r²SCAN+rVV10 run on a-SiOC (9 at.% C, H-free, Si42C10O64 supercell), reaction Si-O + HF → Si-F + H-O of one molecule with one Si-O bond, single typical site: bond length 1.61 Å, Si under attack with 4 O neighbors, departing O with 2 Si neighbors and a bond angle of 122° (remark: the glass is a bond-switching model) finished: ΔE_ZPE (free gas + empty glass → pre-reactive complex) = 0.07 eV
PBE0-D3(BJ)//ωB97X-D3(BJ) run on the reactant complex of the gas-phase reaction C6H5NH2 + Si(OH)3(Si(OH)3) → SiH(OH)3 + Si(OH)3(NHC6H5), singlet; second reactant: a molecular model of an oxygen vacancy, which is an Si-Si bond; surface modeled: silica (remark: not checked against measurements) finished: enthalpy relative to the separated reactants at 298 K = -45.7 kJ mol⁻¹
transition-state theory with Eckart tunneling on PBE0-D3(BJ)//ωB97X-D3(BJ) run on gas-phase reaction Si(CH3)3(NHSi(CH3)3) + cyclo[OSiH2OSiH2OSiH2OSiH2] → Si(CH3)3(NHSiH2OSiH2OSiH2OSiH2OSi(CH3)3), second reactant: a molecular model of a siloxane ring of four Si; surface modeled: silica (remark: not checked against measurements) finished: log₁₀ of the rate coefficient in cm³ molecule⁻¹ s⁻¹ at 100 °C in the high-pressure limit = -33.7, log₁₀ of the rate coefficient in cm³ molecule⁻¹ s⁻¹ at 200 °C in the high-pressure limit = -30.4, log₁₀ of the rate coefficient in cm³ molecule⁻¹ s⁻¹ at 300 °C in the high-pressure limit = -28.1, log₁₀ of the rate coefficient in cm³ molecule⁻¹ s⁻¹ at 400 °C in the high-pressure limit = -26.5
DFT (r2SCAN) run on O solute at the CSL-matched Cu(111)‖Ti(0001) interface, substituting for Cu 1.3 Å from the interface plane, towards the Ti, one solute atom per 0.66 nm², matched at 4:3 surface cells, rotated by 30°, Ti strained by -0.6% and -0.6% (remark: not checked against measurements; an idealized interface, with no sites tried inside the Ti; the solute relaxes over 1 Å off that site) finished: ΔE_seg from a bulk Cu interstitial site (negative = attractive) = -3.52 eV
HSE06 (partly with r²SCAN force constants) + T-matrix and Boltzmann transport run on cubic boron monoarsenide, Si(As) center, charge state -1, free-carrier scattering neglected, defect concentration 1 × 10²⁰ cm⁻³ (remark: the same calculation in r2SCAN missed its lab check on dopants that give free carriers) finished: avg. phonon-defect scattering rate (ΔIFC only, f = 1.5 THz) = 0.0025 ns⁻¹, avg. phonon-defect scattering rate (ΔIFC only, f = 2 THz) = 0.0090 ns⁻¹, avg. phonon-defect scattering rate (ΔIFC only, f = 3 THz) = 0.074 ns⁻¹, avg. phonon-defect scattering rate (ΔIFC only, f = 4 THz) = 0.71 ns⁻¹, avg. phonon-defect scattering rate (ΔIFC only, f = 6 THz) = 3.5 ns⁻¹, avg. phonon-defect scattering rate (ΔIFC only, f = 8 THz) = 3.9 ns⁻¹
r²SCAN+rVV10//rev-vdW-DF2 run on cyclic surface species cyclo[CH2CH2CH2CH2CH2] on the mixed hafnium/nitrogen-terminated HfN(100) face (remark: the same calculation in rev-vdW-DF2 missed its lab check; the program warned about an electronic state) finished: adsorption energy E_ads (negative = bound) = -0.59 eV, formation energy (reference species: CH4(g), H2(g)) = 3.33 eV
transition-state theory on rev-vdW-DF2//r²SCAN+rVV10 run on native oxide of tungsten, modeled as amorphous WO3 with 4.1 OH per nm², bis(ethylcyclopentadienyl)ruthenium adsorbed on a full inhibitor layer of acetic acid (bound by AcOH + OH* → C2H3O2* + H2O; 3.4 per nm²), lateral cell area 1.46 nm², under 10 Pa of gas (remark: not checked against measurements; may be too low, as electrons probably enter the slab's coarsely sampled conduction band; one patch of a glass that a learned potential made; with estimated vibrations) finished: log10 θ_mol,eq (fractional, non-reactive) at 250 °C = -7.6
PBEsol on r²SCAN geometries run on aluminium (Fm-3m, #225), yttrium on the aluminum sublattice at the γ_us configuration for (111) slip by 1/6[11-2] (remark: not checked against measurements) finished: E_seg at the site nearest the fault plane, negative for binding = -0.314 eV
DFT (r2SCAN) run on In-Ga-Zn oxide (amorphous, 2:1:1 metal atomic ratio), O atom (bonded to 3 In and 1 Zn; 2.96 Å from the defect) at interstitial H (charge -1; as H on metal; nearest metals Ga at 1.9 Å, In at 2.0 Å, Zn at 2.5 Å, In at 3.0 Å and In at 3.1 Å) (remark: not checked against measurements; a learned potential made the glass; usually not the lowest form at this charge; without the cell's charged background, about 0.2 eV higher per unit of positive charge; with the core hole its sign may differ) finished: initial-state O 1s core-level shift (CLS) from the mean O binding energy in the defect-free film = -0.10 eV, defect-induced initial-state shift in the O 1s binding energy of the same atom = -0.06 eV
harmonic transition-state theory on r²SCAN+rVV10//rev-vdW-DF2 run on reaction Cu(hfac)(cod)* → Cu(cod)* + hfac* on Cu(111), cod: 1,5-cyclooctadiene, hfac: hexafluoroacetylacetonate (remark: the same calculation in rev-vdW-DF2 missed its lab check on barriers; a lower minimum than the products' lies just after the saddle; no saddle was found on the path) finished: base-10 logarithm of the per-site reverse rate constant in s⁻¹ at 300 °C and unit coverages = 9.4
r²SCAN ΔSCF run on amorphous In-Ga-Zn oxide (In:Ga:Zn = 1:1:2), Zn atom (with a share of the trapped electrons; neighbours O at 2.01, 2.15 and 2.22 Å; nearest metal Ga at 2.45 Å; 1.81 Å from the defect) at an O vacancy (charge 0; the missing O was bonded to 1 In, 1 Ga and 2 Zn; nearest metals Zn at 1.8 Å, Ga at 2.1 Å, In at 2.5 Å, Zn at 2.6 Å and Zn at 2.9 Å) (remark: not checked against measurements; a learned potential made the glass) finished: Zn 2p chemical shift in binding energy, referenced to the average of all Zn sites in the defect-free film = 0.28 eV
r²SCAN-D4//rev-vdW-DF2 run on sublimation of crystalline ZrCl4 as intact molecules, chain-like P2/c structure with a 2-formula-unit primitive cell (remark: the same calculation in rev-vdW-DF2 missed its lab check on differences between like compounds) finished: sublimation energy excluding zero-point and thermal contributions = 92.8 kJ mol⁻¹, subl. enthalpy (298 K) = 88.1 kJ mol⁻¹, change in D4 dispersion energy on sublimation (static, gas minus crystal) = 29.7 kJ mol⁻¹